DFT results

When a C atom (bonded to H and 2 C; one of 4 alike) of intact adsorbed MgCp2 on amorphous HfO₂ surface at a coverage of 6.7 OH per nm² (at a coverage of 0.84/nm²) is calculated with HSE06 ΔSCF on r2SCAN+rVV10 geometries (remark: its lab check passed, but had no case like this; one small patch, and a learned potential made the glass; partly dissociated, with a bond stretched by over 18%), the core-level C 1s binding energy (from the vacuum level of the adsorbate-free surface, calibrated to one measured line) is 287.77 eV.
We ran RPBE ΔSCF on r2SCAN+rVV10 geometries on a C atom (bonded to 2 H and 2 C; one of 2 alike) of intact adsorbed (benzene)(1,3-cyclohexadiene)ruthenium on clean Ru(0001) (at a coverage of 0.99/nm²) (remark: its lab check passed, but had no case like this; partly dissociated, with a bond stretched by over 18%; at best metastable, as a reacted form is lower; the hole is probably overscreened in this small cell; a charge-transfer final state, so the main line may lie higher) and found that its core-level C 1s binding energy (from the Fermi level, calibrated to one measured line) is 284.94 eV.